Ag3NiCa4 (space group No. 25); GGA-PBEsol; average DOS within approximately ±0.2 eV of the Fermi level 0.497 states/eV per atom
AsSe2 (space group No. 12), pressure: 2 GPa; r2SCAN+D3(BJ); calculated electronic band gap 0.64 eV
PbSnCr6 (space group No. 200); r²SCAN; E_form 0.68 eV per atom
Li4Au4Pt (space group No. 139); GGA-PBEsol; volume per atom 15.0 Å³ per atom